Computed values

Calculations on VBe2N3 (#9) with QSGW yield an Eg^dir (QSGW) of 3.35 eV.